Simulation summary

r²SCAN predicts that CdZn$_4$O$_5$ (space group Pna2$_1$) has a net magnetic moment of 0.00 μB/atom.
r2SCAN+rVV10 gives Ti$_2$Ni$_4$P$_3$ (space group P2$_1$/m) a net magnetic moment of 0.00 μB/atom.
r²SCAN predicts that Fe$_4$PS$_7$ (space group R3) (remark: the magnetic order is undecided) has a net magnetic moment of 0.08 μB/atom.
r²SCAN predicts that Sr$_2$LaScO$_5$ (space group P$\bar{4}$2$_1$m) has a net magnetic moment of 0.00 μB/atom.